First-principles data

| formula | case | method | remark | BE(O 1s) relative to E_vac of the surface prior to adsorption (single-line experimental calibration) [eV] | binding energy offset of the oxygen 1s photoemission peak from the substrate's own peak [eV] |
|---|---|---|---|---|---|
| hydroxylated α-cristobalite SiO2(101) (single silanols, 4.9 OH/nm²) | surface O atom (bonded to Si, and to Ga of the adsorbate; accepting an H bond from O; 0.4 Å below the adsorbate-free surface's top heavy atom) beside reacted Ga(NMe2)3 (turned into C6H19GaN3 (with H from the slab, on O)), surface coverage 0.61 nm⁻² | HSE06 ΔSCF on r2SCAN+rVV10 geometries | its lab check passed, but had no case like this; other products may be lower | 536.83 | -1.12 |
| hydroxylated monoclinic HfO2(-111) surface (2.3 terminal OH/nm², 2.3 bridging OH/nm²) | surface O atom (bonded to H and 2 Hf; 0.3 Å below the adsorbate-free surface's top heavy atom) beside the adsorbed product of the step O-H* + Hf(OtBu)4 → O-Hf(OtBu)3* + tBuOH, surface coverage 0.76 nm⁻² | HSE06 ΔSCF on r2SCAN+rVV10 geometries | its lab check passed, but had no case like this; the product may have lower forms | 536.24 | 1.05 |